Simulation summary

When electrons in SnMgF4 [P-1, No. 2] is calculated with HSE06+SOC, the S at carrier concentration 1e+18 cm⁻³ and T = 300 K is -655 μV K⁻¹, the S at carrier concentration 1e+19 cm⁻³ and T = 300 K is -458 μV K⁻¹, the S at carrier concentration 1e+20 cm⁻³ and T = 300 K is -266 μV K⁻¹ and the S at carrier concentration 1e+21 cm⁻³ and T = 300 K is -104 μV K⁻¹.
We ran r²SCAN on MgBa3Ge2O8 [P-3m1, No. 164] (remark: has imaginary modes) and found that its optical permittivity ε_opt is 3.45, its refractive index n is 1.86, its birefringence Δn is 0.062, its normal-incidence reflectance below the band gap is 0.090, its optical polarizability is 22.5 Å³ per formula unit and its highest polar LO phonon frequency is 873 cm-1.
When VGaMgO4 [P4_122, No. 91] is calculated with r²SCAN+U, the Mg-projected ⟨ω_ph⟩ is 356 cm-1, the Ga-projected ⟨ω_ph⟩ is 247 cm-1, the V-projected ⟨ω_ph⟩ is 311 cm-1 and the O-projected ⟨ω_ph⟩ is 478 cm-1.
When FeNiZnF6 [P4_2nm, No. 102] (absolute temperature 300 K) is calculated with r²SCAN+U, the κ_ph is 7.4 W/m-K, the monoisotopic lattice thermal conductivity is 7.5 W/m-K, the lattice thermal conductivity at a grain size of 100 nm is 5.6 W/m-K, the phonon thermal diffusivity D_ph is 2.4 mm²/s, the heat capacity at constant volume (C_v) is 3.05 MJ/(m³ K) and the heat-capacity-weighted phonon–phonon linewidth in per cent of frequency is 2.4.
When AgYBaTe3 [Cmcm, No. 63] is calculated with r²SCAN+SOC (remark: The undoped crystal's own electrons and holes change the coefficient by 10 μV/K or more up to 10¹⁸ per cm³ at 900 K, and the second set's often at heavier doping and lower temperature too. Those values hang on the gap, and on giving electrons and holes the same relaxation time. r2SCAN usually makes a gap too narrow. HSE06 gives these bands a gap of 1.09 eV), the 600 K thermoelectric power (TEP) without doping is 74 μV K⁻¹ and the 900 K thermoelectric power (TEP) without doping is 26 μV K⁻¹.
When LiNbO3-type MgTiO3 [R3c] is calculated with r²SCAN, the peak center of the strongest Raman line is 600 cm-1, the % of total integrated Raman intensity in the dominant peak is 26, the scattering efficiency of the most intense Raman band is 790 ×10⁻⁹ per cm per sr, the spectrally integrated Raman efficiency (all bands) is 3100 ×10⁻⁹ per cm per sr and the isotropic average of the electronic dielectric tensor is 4.69.
When Ti2Tb2O5S2 [I4/mmm, No. 139] (absolute temperature 300 K) is calculated with r²SCAN, the frequency at which the normalised accumulated lattice thermal conductivity for 100 nm crystallites reaches 50% is 95 cm-1 and the frequency at which the normalised accumulated lattice thermal conductivity for 100 nm crystallites reaches 90% is 353 cm-1.
When RbSb2 [C2/m, No. 12] is calculated with r²SCAN+SOC (remark: The undoped crystal's own electrons and holes change the coefficient by 10 μV/K or more up to 10¹⁸ per cm³ at 600 K and up to 10¹⁹ at 900 K, and the second set's often at heavier doping and lower temperature too. Those values, of which some even have their sign reversed, hang on the gap, and on giving electrons and holes the same relaxation time. r2SCAN usually makes a gap too narrow. HSE06 gives these bands a gap of 0.83 eV), the intrinsic carrier concentration n_i at room temperature is 1e+14 per cm³, the intrinsic carrier concentration n_i at T = 600 K is 1.5e+17 per cm³ and the intrinsic carrier concentration n_i at T = 900 K is 2.6e+18 per cm³.
We ran r²SCAN+rVV10 on CrSiSe3 [R-3] (at 600 K) and found that its phonon thermal conductivity along the a axis is 12 W/m-K, its b-direction phonon thermal conductivity k_ph is 12 W/m-K and its phonon thermal conductivity parallel to c is 1.1 W/m-K.
When Gd5La3O12 [I2_12_12_1, No. 24] (absolute temperature 600 K) is calculated with r²SCAN, the ω at 50% κ_ph accumulation is 43 cm-1 and the ω at 90% κ_ph accumulation is 101 cm-1.
When SnB2S4 [Cccm, No. 66] is calculated with r²SCAN+SOC, the S (undoped, τ ∝ 1/DOS, 900 K) is 508 μV K⁻¹.
When holes in ordered GaSb0.25As0.75 [P-43m, No. 215] is calculated with r²SCAN+SOC (remark: The undoped crystal's own electrons and holes change the coefficient by 10 μV/K or more up to 10¹⁸ per cm³ at 600 K and up to 10¹⁹ at 900 K, and the second set's often at heavier doping and lower temperature too. Those values, of which some even have their sign reversed, hang on the gap, and on giving electrons and holes the same relaxation time. r2SCAN usually makes a gap too narrow. HSE06 gives these bands a gap of 0.69 eV), the S at carrier concentration 1e+18 cm⁻³ and T = 600 K is 366 μV K⁻¹, the S at carrier concentration 1e+19 cm⁻³ and T = 600 K is 326 μV K⁻¹, the S at carrier concentration 1e+20 cm⁻³ and T = 600 K is 158 μV K⁻¹ and the S at carrier concentration 1e+21 cm⁻³ and T = 600 K is 63 μV K⁻¹.